DFT results

formula; symmetry; functional; result
Zn3InGaO6; R3m; r²SCAN shifted to the HSE06 gap; "refractive index at 589 nm (across c) 1.98; refractive index at 589 nm (along c) 1.97"
Ho3Cu3Sb4; I-43d, #220; r2SCAN; "mean Bader basin volume (Ho) 16.7 Å³; mean Bader basin volume (Cu) 15.8 Å³; mean Bader basin volume (Sb) 29.4 Å³"
La3Ru2Ge7; Cmmm; r2SCAN; "states at the Fermi level per eV per atom of its element (La 5d) 0.37; states at the Fermi level per eV per atom of its element (La 4f) 0.090; states at the Fermi level per eV per atom of its element (Ru 4d) 0.62; states at the Fermi level per eV per atom of its element (Ge 4s) 0.041; states at the Fermi level per eV per atom of its element (Ge 4p) 0.27"
Ca2PdCu3As4; P-4m2, #115; r2SCAN; volume 18.0 Å³/atom